First-principles data

hybrid DFT (HSE06) run on Mg4Se3S (space group #160) finished: bulk modulus B = 38 GPa
PET-OMat-S (machine-learned potential) run on Ga3Se2S (space group #156), Te atom occupying a Se lattice site (site 4 of 4), 1-in-12 replacement (remark: doubtful: it includes the strain energy of another functional's geometry) finished: substitution energy E_sub = 0.60 eV